DFT results

Formula  Symmetry  System  Functional  Remark  Result
CuAu-ordered Ga2PAs  P-4m2  on the lattice of Al2PAs  DFT-LDA  -  elastic stiffness constant C33 125.7 GPa; elastic stiffness constant C44 63.09 GPa; Poisson's ratio (Hill) 0.234; polycrystalline longitudinal elastic wave velocity vl 5.486 km/s; transverse acoustic velocity vT in polycrystalline form 3.235 km/s; θD^el 386.0 K
Au₄C₃  R3̄m, rhombohedral  -  MACE-MPA-0 (machine-learned potential)  doubtful: it includes the strain energy of another functional's geometry  heat of formation 1.61 eV per atom